We ran r²SCAN on Zr32C16O12Cl [P2/m, monoclinic] (nonmagnetic calculation) and found that its calculated band-gap energy is 0.00 eV. When CaF2-type UN2 is calculated with HSE, the calculated band-gap energy is 1.46 eV. We ran HSE06 with spin-orbit coupling on Au2BiSb3 [R-3, rhombohedral] and found that its calculated band-gap energy is 0.00 eV. We ran HSE on Ho2CF2 [P-3m1] (remark: 4f levels left out) and found that its calculated band-gap energy is 1.92 eV. When MgAg5Hg2 [Pbam, orthorhombic] is calculated with BEEF-vdW, the calculated band-gap energy is 0.00 eV. We ran r²SCAN on ordered CaCd0.5Zn0.5S2 [I-42m, tetragonal] and found that its calculated band-gap energy is 2.53 eV. We ran r2SCAN+rVV10 on Cd8Sn8Sb4As12Br [P2, monoclinic] (nonmagnetic calculation) and found that its calculated band-gap energy is 0.00 eV. When Zn3BeS4 [I-42m, tetragonal] is calculated with HSE, the calculated band-gap energy is 4.00 eV. We ran HSE on La2B4O9 [P-1, triclinic] and found that its calculated band-gap energy is 6.91 eV. When BiScS3 [R3c, rhombohedral] is calculated with HSE06 with spin-orbit coupling, the calculated band-gap energy is 1.62 eV. When hexagonal GdInO3 is calculated with r²SCAN, the calculated band-gap energy is 2.41 eV. We ran DD-RSH-CAM with spin-orbit coupling on ordered Ba0.5Sr0.5V2N4 [P-31m, trigonal] and found that its calculated band-gap energy is 2.65 eV.